| Compound | Space group | Case | Functional | Result |
|---|---|---|---|---|
| HfAlN2F (11-20) | #187 | t_film = 8.3 Å | PBE | surface energy σ 1.2 J/m^2 |
| Cd5SSe4 | #8 | silver on the cadmium site (Ag_Cd) (site 2 of 5), 1 out of 15 | PBEsol | lattice parameter a 7.377 angstrom; b lattice parameter 4.259 angstrom; c-axis lattice parameter 17.56 angstrom; mean dopant-site bond length (CN = 4) 2.571 angstrom; lattice volume change on a per-atom basis -0.808 % |